Simulation summary

When the reaction RuO(dmpd)* → RuO* + dmpd* on Ru(10-15) (dmpd: 2,4-dimethylpentadienyl) is calculated with harmonic transition-state theory on RPBE//rev-vdW-DF2, the log10 k_fwd (s⁻¹) at 200 °C is 9.9, the log10 k_fwd (s⁻¹) at 300 °C is 10.4, the log10 k_fwd (s⁻¹) at 400 °C is 10.7 and the log10 k_b (s⁻¹ per site, unit coverages) at 300 °C is 3.1.
When dissociation of adsorbed CHNH into HCN* and H* on Al-terminated Al3Ti(110) is calculated with harmonic transition-state theory on optB88-vdW//rev-vdW-DF2 (remark: the same calculation in rev-vdW-DF2 missed its lab check on barriers), the log10 k_fwd (s⁻¹) at 200 °C is 4.3, the log10 k_fwd (s⁻¹) at 300 °C is 5.9, the log10 k_fwd (s⁻¹) at 400 °C is 7.1 and the log10 k_b (s⁻¹ per site, unit coverages) at 300 °C is 3.8.